DFT results

wurtzite BN, (10-10) slab, 6.6 Å film; GGA-PBEsol; surface energy: 0.37 J m-2
rhombohedral RuIr3Se8 [R-3]; GGA-PBEsol; crystal density: 10.17 g/cc; mean nearest-neighbour (NN) spacing: 2.462 Å; a: 8.464 Å; c-axis length: 10.34 Å; average distance from Ru to its 6 nearest neighbors: 2.454 Å; average distance from Ir to its 6 nearest neighbors: 2.481 Å
Sn5Ge4Si [Cm], In substituting for Sn (site 3 of 5), 1 in 15; GGA-PBE (remark: doubtful: it includes the strain energy of another functional's geometry); energy of substitution: 0.20 eV
monoclinic Se2S [C2]; PBE+D3(BJ) (remark: doubtful); harmonic mean of the directional hole effective masses: 0.394 mₑ
triclinic MoNbAs4 [P1]; r²SCAN; calculated Eg: 0.00 eV
orthorhombic SnSi2 [Imm2], (010) slab, 12.3 Å film, hydrogen-capped; HSE06@PBE; EA: 3.58 eV
tetragonal RhLi4H4 [I4/m], (001) slab, 4.1 Å film; r²SCAN; workfunction: 3.00 eV
tetragonal ordered Sn0.5Ge0.5O2 [P-421m], (100) slab, 9.3 Å film; HSE; E_vac − E_VBM: 9.27 eV
PtPd3Si4 [Cmc21]; LAK; average DOS within approximately ±0.4 eV of the Fermi level: 0.251 states/eV per atom
Li4Nb3Mn3Te2O16 [Cm], neutral Li vacancy (site 1 of 4), 28-atom cell; r²SCAN (remark: not the ground state); average outward breathing displacement of the defect's nearest neighbours: 0.139 Å; maximum host-atom displacement: 0.192 Å
NbTa2O6 [P-3m1]; r²SCAN; E_form: -2.56 eV/atom
triclinic ordered Hf0.5Ti0.5N [P1]; GGA-PBE; a: 3.127 Å; unit-cell edge length b: 5.415 Å; c-axis length: 8.203 Å